Crystal; Symmetry; System; Functional; Volume per atom [Å³/atom]
Al2 La1 Lu1 O6; I-42m; under 12 GPa; PET-OMat-S (machine-learned potential); 10.0
CdGe2SnTe5; P3m1; -; rev-vdW-DF2; 28.7